Simulation summary

tetragonal NbAs (niobium arsenide) (space group I4$_1$md), -1.5% (100) biaxial strain / GGA-PBEsol / energy difference ΔE with respect to the unstrained lattice: 6.540 meV per atom / average in-plane stress (σ$_{xx}$ + σ$_{yy}$)/2 (tensile > 0): -3.826 GPa
trigonal Al1 As3 Ga2 (space group P3m1), +2.4% (0001) biaxial strain, out-of-plane dimension fixed / r²SCAN / energy difference ΔE with respect to the unstrained lattice: 14.53 meV per atom / average in-plane stress (σ$_{xx}$ + σ$_{yy}$)/2 (tensile > 0): 3.990 GPa
Mo1 O4 Ta1, 2D form, in-plane ε$_{xx}$ = ε$_{yy}$ = +0.75% / MACE-MPA-0 (machine-learned potential) / energy difference ΔE with respect to the unstrained lattice: 2.108 meV per atom / average in-plane stress σ$_{2D}$ (+ tensile, − compressive): 1.714 N/m
monoclinic Co1 Ge4 Ni1 Pt2 (space group Pm), ε_[100] = -0.8%, uniaxial / PET-OMat-S (machine-learned potential) / energy difference ΔE with respect to the unstrained lattice: 0.361 meV per atom / uniaxial stress (tension positive): -0.976 GPa
orthorhombic Mo1 Ta1 Ti1 (space group Imma), +3.6% [100]/[001] shear strain / PET-OMat-S (machine-learned potential) / energy difference ΔE with respect to the unstrained lattice: 3.822 meV per atom / shearing stress (τ): 2.042 GPa
monoclinic Fe2 Mn1 Ni3 (space group C2/m), -1% (100) biaxial strain / MEAM (force field) / energy difference ΔE with respect to the unstrained lattice: 1.813 meV per atom / average in-plane stress (σ$_{xx}$ + σ$_{yy}$)/2 (tensile > 0): -2.525 GPa
trigonal Cs1 O7 Pb2 Rb1 Sn2 (space group P3), ε_[1$\bar{1}$00] = +1%, uniaxial / PET-MAD-S 1.6 (machine-learned potential) / energy difference ΔE with respect to the unstrained lattice: 0.221 meV per atom / uniaxial stress (tension positive): 0.591 GPa
monoclinic ordered PbS$_{0.5}$Se$_{0.5}$ (space group P2/m), +2% (010) biaxial strain, out-of-plane dimension fixed / GGA-PBEsol / energy difference ΔE with respect to the unstrained lattice: 8.456 meV per atom / average in-plane stress (σ$_{xx}$ + σ$_{yy}$)/2 (tensile > 0): 2.396 GPa